Computed values

LDA predicts that Li3PdGa2Al3 (P-62m) has a calculated band gap of 0.00 eV.